{"compound": "ordered HgS0.2Se0.8", "space_group": "#119", "method": "Stillinger-Weber (force field)", "remark": "without LO-TO splitting", "highest Γ-point phonon frequency [cm^-1]": 336}
{"compound": "GeTe2", "space_group": "P21/c", "system": "on the lattice of SiTe2", "method": "rVV10", "remark": "without LO-TO splitting", "highest Γ-point phonon frequency [cm^-1]": 220}
{"compound": "Be4HgSSe4", "space_group": "#160", "method": "PBEsol", "remark": "without LO-TO splitting", "highest Γ-point phonon frequency [cm^-1]": 613}
{"compound": "Ga2PAs", "space_group": "C2/m", "method": "r2SCAN", "remark": "without LO-TO splitting", "highest Γ-point phonon frequency [cm^-1]": 452}
{"compound": "Pt3Ti", "space_group": "#139", "method": "HSE12s", "remark": "without LO-TO splitting", "highest Γ-point phonon frequency [cm^-1]": 185}
{"compound": "L12 TaIr3", "space_group": "Pm-3m", "method": "LDA", "remark": "without LO-TO splitting", "highest Γ-point phonon frequency [cm^-1]": 181}
{"compound": "ordered Ga0.4Al0.6P0.6As0.4", "space_group": "#44", "method": "PBEsol", "remark": "without LO-TO splitting", "highest Γ-point phonon frequency [cm^-1]": 427}
{"compound": "CaSnAs2", "space_group": "I-42d", "method": "r2SCAN", "remark": "without LO-TO splitting", "highest Γ-point phonon frequency [cm^-1]": 240}
{"compound": "AgCd2Fe", "space_group": "#123", "method": "HSE06", "remark": "doubtful: the cells may differ in a second way, such as a distortion that only some of them made, so their differences needn't come from the stated change; without LO-TO splitting", "highest Γ-point phonon frequency [cm^-1]": 178}
{"compound": "Ti2W7", "space_group": "P-3m1", "method": "EAM (force field)", "remark": "without LO-TO splitting", "highest Γ-point phonon frequency [cm^-1]": 290}
{"compound": "Cu5SbY", "space_group": "#123", "method": "PBEsol", "remark": "without LO-TO splitting", "highest Γ-point phonon frequency [cm^-1]": 214}
{"compound": "Au4Si", "space_group": "#121", "method": "SG4", "remark": "without LO-TO splitting", "highest Γ-point phonon frequency [cm^-1]": 337}
{"compound": "Br4I2K2LiSc", "space_group": "#87", "system": "under biaxial strain of -0.75% in the (110) plane", "method": "r2SCAN", "remark": "without LO-TO splitting", "highest Γ-point phonon frequency [cm^-1]": 260}
{"compound": "B2 rhodium aluminide", "space_group": "#221", "system": "uniaxially strained by +2% along [110]", "method": "PBEsol", "remark": "without LO-TO splitting", "highest Γ-point phonon frequency [cm^-1]": 300}
{"compound": "N6PTaZn4", "space_group": "#8", "method": "PBEsol", "remark": "without LO-TO splitting", "highest Γ-point phonon frequency [cm^-1]": 893}
{"compound": "Mg3NBi", "space_group": "Pm-3m", "method": "r2SCAN", "remark": "without LO-TO splitting", "highest Γ-point phonon frequency [cm^-1]": 418}
{"compound": "TlGaSSe", "space_group": "P63mc", "system": "+3.6% biaxial strain in the (0001) plane, other dimensions held", "method": "rVV10", "remark": "without LO-TO splitting", "highest Γ-point phonon frequency [cm^-1]": 233}
{"compound": "GaO2SY", "space_group": "#99", "method": "PBEsol", "remark": "without LO-TO splitting", "highest Γ-point phonon frequency [cm^-1]": 555}
{"compound": "PtS3Se3Sn2", "space_group": "#156", "method": "r2SCAN+D3(BJ)", "remark": "without LO-TO splitting", "highest Γ-point phonon frequency [cm^-1]": 338}
{"compound": "ordered In0.75Ga0.25As0.25Sb0.75", "space_group": "#6", "method": "r2SCAN", "remark": "without LO-TO splitting", "highest Γ-point phonon frequency [cm^-1]": 207}
{"compound": "ordered Mg1.5Zn0.5TiO4", "space_group": "#166", "method": "PBEsol", "remark": "without LO-TO splitting", "highest Γ-point phonon frequency [cm^-1]": 761}
{"compound": "Cu2O2Sr", "space_group": "#141", "system": "uniaxially strained by +0.8% along [110]", "method": "r2SCAN+D4", "remark": "without LO-TO splitting", "highest Γ-point phonon frequency [cm^-1]": 614}
{"compound": "BiNi6V", "space_group": "#123", "method": "r2SCAN", "remark": "without LO-TO splitting", "highest Γ-point phonon frequency [cm^-1]": 286}
{"compound": "AuNi7", "space_group": "#225", "method": "PET-OMat-S (machine-learned potential)", "remark": "without LO-TO splitting", "highest Γ-point phonon frequency [cm^-1]": 297}
{"compound": "NiPdSi2", "space_group": "#8", "method": "MACE-MPA-0 (machine-learned potential)", "remark": "without LO-TO splitting", "highest Γ-point phonon frequency [cm^-1]": 319}
{"compound": "In2N5Sc2Y", "space_group": "#8", "method": "PBEsol", "remark": "without LO-TO splitting", "highest Γ-point phonon frequency [cm^-1]": 590}
{"compound": "NiAs-type MgTe", "space_group": "P63/mmc", "system": "+3% shear strain between [1-100] and [11-20]", "method": "LDA", "remark": "without LO-TO splitting", "highest Γ-point phonon frequency [cm^-1]": 310}
{"compound": "YPb2BiO6", "space_group": "C2/m", "system": "on the lattice of YPb2SbO6", "method": "PBEsol", "remark": "without LO-TO splitting", "highest Γ-point phonon frequency [cm^-1]": 704}
{"compound": "MnPt5", "space_group": "#65", "system": "under biaxial strain of +1% in the (010) plane", "method": "PET-OMat-S (machine-learned potential)", "remark": "without LO-TO splitting", "highest Γ-point phonon frequency [cm^-1]": 198}
{"compound": "CuAgZnSiSTe3", "space_group": "P1", "system": "+1.6% biaxial strain in the (001) plane", "method": "MACE-MPA-0 (machine-learned potential)", "remark": "without LO-TO splitting", "highest Γ-point phonon frequency [cm^-1]": 378}
{"compound": "AgTiZr", "space_group": "#107", "system": "uniaxially strained by -2% along [100]", "method": "EAM (force field)", "remark": "without LO-TO splitting", "highest Γ-point phonon frequency [cm^-1]": 222}
{"compound": "Ca3PbS8Sr3", "space_group": "#166", "method": "PBEsol", "remark": "without LO-TO splitting", "highest Γ-point phonon frequency [cm^-1]": 262}